{"formula": "one W atom on free-standing monolayer h-BN with a six-atom hole (one ring) whose 6 rim atoms each carry one H", "xc": "rev-vdW-DF2 on r2SCAN+rVV10 geometries", "remark": "the same calculation in r2SCAN+rVV10 missed its lab check; the top is a crossing of two electronic states", "energy relative to the free atom (at the transition state for passing through) [eV]": -0.40, "energy relative to an adatom on the pristine sheet (at the transition state for passing through) [eV]": -0.06}
{"formula": "one Nb atom on free-standing graphene with a six-atom hole (one ring) whose 6 rim atoms each carry one F", "xc": "HSE06+rVV10 on r2SCAN+rVV10 geometries", "remark": "the same calculation in r2SCAN+rVV10 missed its lab check", "energy relative to the free atom (at the transition state for passing through) [eV]": -0.94, "energy relative to an adatom on the pristine sheet (at the transition state for passing through) [eV]": 0.26}
{"formula": "Bi adatom on a free-standing 1T-SnS₂ monolayer containing a single top-layer S vacancy", "xc": "rev-vdW-DF2 on r2SCAN+rVV10 geometries", "remark": "the same calculation in r2SCAN+rVV10 missed its lab check; may not be converged", "energy relative to the free atom (at the transition state for passing through) [eV]": -0.29, "energy relative to an adatom on the pristine sheet (at the transition state for passing through) [eV]": 1.13}
{"formula": "individual Re atom on free-standing graphene with a pore-6 defect (six atoms of one ring removed), its 6 edge atoms each decorated with a single H", "xc": "RPBE on r2SCAN+rVV10 geometries", "remark": "the same calculation in r2SCAN+rVV10 missed its lab check; a second code binds it more weakly", "energy relative to the free atom (at the transition state for passing through) [eV]": 0.57}
{"formula": "free-standing monolayer 1T-PtSe₂ with one Pt vacancy and one adsorbed In atom", "xc": "rev-vdW-DF2 on r2SCAN+rVV10 geometries", "remark": "the same calculation in r2SCAN+rVV10 missed its lab check; may not be converged", "energy relative to the free atom (at the transition state for passing through) [eV]": -1.26, "energy relative to an adatom on the pristine sheet (at the transition state for passing through) [eV]": 0.40}
{"formula": "single Ir atom on freestanding 1T-PtSe₂ monolayer with two Se vacancies at nearest sites on opposite faces", "xc": "rev-vdW-DF2 on r2SCAN+rVV10 geometries", "remark": "the same calculation in r2SCAN+rVV10 missed its lab check", "energy relative to the free atom (at the transition state for passing through) [eV]": -4.74, "energy relative to an adatom on the pristine sheet (at the transition state for passing through) [eV]": -0.61}
{"formula": "W adatom on a free-standing 1T-PtSe₂ monolayer containing a single top-layer Se vacancy", "xc": "RPBE on r2SCAN+rVV10 geometries", "remark": "the same calculation in r2SCAN+rVV10 missed its lab check; may not be converged", "energy relative to the free atom (at the transition state for passing through) [eV]": -2.26}
{"formula": "individual Au atom on a free-standing 1H-MoTe₂ monolayer in which O occupies one Te site of the upper Te plane", "xc": "rev-vdW-DF2 on r2SCAN+rVV10 geometries", "remark": "the same calculation in r2SCAN+rVV10 missed its lab check", "energy relative to the free atom (at the transition state for passing through) [eV]": 0.47, "energy relative to an adatom on the pristine sheet (at the transition state for passing through) [eV]": 1.73}